Simulation summary

compound	symmetry	case	functional	remark	work function [eV]
SrZn2In	R3m	(11-20)-oriented surface, 8.8-Å-thick slab	vdW-DF3-opt1	-	3.67
LaAgAsF	-	(100) film, about 8 Å thick (on the ordered crystal's own axes)	WC	-	3.63
Fe5Co3PtNi	P4mm	(110) surface, 3.8 Å film	HSEsol	doubtful	4.53
TaNi3	R-3m	(0001)-oriented surface, 12.8-Å-thick slab	DFT-r2SCAN	-	5.04
Sr2Ir	Fm-3m	(110)-oriented surface, 7.6-Å-thick slab	DFT-r2SCAN	-	2.79
TiRu2Al	P4/mmm	(110) surface, 4.3 Å film	DFT-r2SCAN	-	4.54
CuIn	-	(10-10)-cut slab, ~11 Å thick, outermost In replaced by Al	DFT-PBEsol	-	4.54
La2CoPtGe4	Amm2	(110)-oriented surface, 4.6-Å-thick slab	HSE12s	-	3.66